Calculated properties

Task: estimate the HSE06+D3(BJ)-ATM result for a neutral vacant Sr site (VSr) in GeO$_{5}$SrTi (space group P2$_{1}$/c) (32-atom supercell) (remark: doubtful).
Answer: M$_{tot}$ per cell 2 μ_B

Q: What does SCAN give for O-site N (NO) (4-fold site) in M'-type O$_{4}$TaY (12.5% N doping)?
A: The M$_{tot}$ per cell is 1 μ_B and the highest spin magnetic moment among all atomic sites is 0.258 μ_B.

Q: What does revPBE give for Al-site Ge (GeAl) (6-fold site) in Al$_{2}$MgO$_{4}$ (space group R3m) (12.5% Ge doping) (remark: doubtful)?
A: The M$_{tot}$ per cell is 0.440 μ_B and the highest spin magnetic moment among all atomic sites is 0.162 μ_B.

Q: What does HSEsol give for Ti-site vanadium in As$_{2}$Li$_{5}$NTi (space group P4/mmm) (1 out of 4)?
A: The M$_{tot}$ per cell is 0.919 μ_B and the highest spin magnetic moment among all atomic sites is 0.911 μ_B.

Q: What does DFT-PBEsol give for the neutral Ti self-interstitial (Ti$_{\mathrm{i}}$) in BaO$_{6}$PbTi$_{2}$ (space group I4mm) (30-atom supercell) (remark: doubtful: the moment doesn't fit the electron count, so bands are partly filled on this k-mesh)?
A: The M$_{tot}$ per cell is 1.085 μ_B and the highest spin magnetic moment among all atomic sites is 0.390 μ_B.

Q: What does DFT-PBEsol give for neutral Mg on the Al site (MgAl) in AlGaMgO$_{4}$ (space group R3m) (28-atom supercell)?
A: The M$_{tot}$ per cell is 0.987 μ_B and the highest spin magnetic moment among all atomic sites is 0.103 μ_B.

Task: estimate the BLYP result for O-site N (NO) (site 1 of 5) in NbO$_{5}$Ta (space group Pmc2$_{1}$) (10% N doping).
Answer: M$_{tot}$ per cell 1 μ_B and highest spin magnetic moment among all atomic sites 0.538 μ_B

Q: What does DFT-PBEsol give for a neutral Si vacancy (4-fold site) in GeSi5N8 (space group R-3m) (28-atom cell) (remark: doubtful)?
A: The M$_{tot}$ per cell is 0.340 μ_B and the highest spin magnetic moment among all atomic sites is 0.186 μ_B.

Task: estimate the PBEsol+D3 result for Zn substituting for In in a sheet of InGa3Se4 (1 in 4) (remark: doubtful: a missing or small moment may come from starting with too little spin, or none).
Answer: M$_{tot}$ per cell 0.000 μ_B and highest spin magnetic moment among all atomic sites 0.000 μ_B

Q: What does rVV10 give for Hg-site Cu (CuHg) in montroydite (HgO) (space group Pnma) (1 out of 16)?
A: The M$_{tot}$ per cell is 1 μ_B and the highest spin magnetic moment among all atomic sites is 0.517 μ_B.

Task: estimate the rev-vdW-DF2 result for neutral Mo on the Te site (MoTe) in MoSe$_{6}$Te$_{2}$W$_{3}$ (space group P$\bar{6}$m2) (36-atom supercell) (remark: doubtful: the moment doesn't fit the electron count, so bands are partly filled on this k-mesh).
Answer: M$_{tot}$ per cell 1.625 μ_B and highest spin magnetic moment among all atomic sites 0.883 μ_B

Q: What does DFT-PBEsol give for Al-site Hg (HgAl) in AlGaN$_{3}$Sc (space group I4mm) (-2% (001) epitaxial strain, dopant fraction 1/5) (remark: doubtful: the moment doesn't fit the electron count, so bands are partly filled on this k-mesh)?
A: The M$_{tot}$ per cell is 0.869 μ_B and the highest spin magnetic moment among all atomic sites is 0.112 μ_B.

Task: estimate the DFT-PBE result for Li-site Mn (MnLi) in ferroelectric LiNbO$_{3}$ (12.5% Mn doping) (remark: doubtful: the moment doesn't fit the electron count, so bands are partly filled on this k-mesh).
Answer: M$_{tot}$ per cell 4.603 μ_B and highest spin magnetic moment among all atomic sites 3.909 μ_B

Q: What does PBE0 give for Ga-site Si (SiGa) (site 3 of 4) in Ga$_{4}$SSe$_{3}$ (space group P3m1) (25% Si doping) (remark: doubtful)?
A: The M$_{tot}$ per cell is 0.251 μ_B and the highest spin magnetic moment among all atomic sites is 0.063 μ_B.

Q: What does r2SCAN+D3(BJ)-ATM give for neutral Zr on the Ba site (ZrBa) in BaO$_{6}$SrTiZr (space group F$\bar{4}$3m) (40-atom supercell)?
A: The M$_{tot}$ per cell is 2 μ_B and the highest spin magnetic moment among all atomic sites is 0.898 μ_B.

Task: estimate the rev-vdW-DF2 result for Te-site As (AsTe) (site 4 of 4) in Mo$_{3}$Se$_{4}$Te$_{4}$W (space group Pm) (12.5% As doping) (remark: doubtful).
Answer: M$_{tot}$ per cell 0.294 μ_B and highest spin magnetic moment among all atomic sites 0.044 μ_B

Task: estimate the DFT-PBEsol result for O-site F (FO) (next to 1 Sc and 2 Ta) in O$_{4}$ScTa (space group I$\bar{4}$m2) (25% F doping) (remark: doubtful).
Answer: M$_{tot}$ per cell 0.293 μ_B and highest spin magnetic moment among all atomic sites 0.196 μ_B

Q: What does DFT-r2SCAN give for O-site N (NO) in stishovite (O$_{2}$Si) (1 out of 16)?
A: The M$_{tot}$ per cell is 1 μ_B and the highest spin magnetic moment among all atomic sites is 0.595 μ_B.

Task: estimate the DFT-PBEsol result for O-site N (NO) (site 4 of 5) in AlNbO$_{6}$Pb$_{2}$ (space group Pmm2) (8.33% N doping).
Answer: M$_{tot}$ per cell 0.998 μ_B and highest spin magnetic moment among all atomic sites 0.732 μ_B

Q: What does DFT-PBE give for As-site Ge (GeAs) (site 2 of 5) in Al$_{6}$As$_{5}$Sb (space group P3m1) (1 out of 20) (remark: doubtful: the moment doesn't fit the electron count, so bands are partly filled on this k-mesh)?
A: The M$_{tot}$ per cell is 0.555 μ_B and the highest spin magnetic moment among all atomic sites is 0.042 μ_B.

Q: What does DFT-PBE give for P substituting for O (site 3 of 4) in LaTaO4 (space group Cmc21) (1 in 16)?
A: The M$_{tot}$ per cell is 1 μ_B and the highest spin magnetic moment among all atomic sites is 0.382 μ_B.

Q: What does r2SCAN+D3(BJ) give for C-site Al (AlC) in minrecordite (C$_{2}$CaO$_{6}$Zn) (1 out of 8)?
A: The M$_{tot}$ per cell is 1 μ_B and the highest spin magnetic moment among all atomic sites is 0.163 μ_B.

Task: estimate the PBEsol+U+D3(BJ) result for neutral Cu on the Al site (CuAl) in 3R-AlCuO$_{2}$ ((0001)-oriented, in-plane biaxial strain of +0.8%, supercell size 28 atoms).
Answer: M$_{tot}$ per cell 2 μ_B and highest spin magnetic moment among all atomic sites 0.793 μ_B

Task: estimate the DFT-PBEsol result for a neutral vacant In site (VIn) (site 3 of 3) in In$_{7}$Te$_{10}$ (space group R32) (34-atom supercell) (remark: doubtful).
Answer: M$_{tot}$ per cell 0.496 μ_B and highest spin magnetic moment among all atomic sites 0.049 μ_B